Computed values

r²SCAN+U predicts that NiGa2MoO6 [C2/c, #15] has a formation energy of -1.9 eV/atom.
DFT-r2SCAN predicts that La2MgNi2Al3 [Cm, #8] has a mean Bader charge (La) of 1.24 e, a mean Bader charge (Mg) of 1.27 e, a mean Bader charge (Ni) of -2.60 e and a mean Bader charge (Al) of 0.48 e.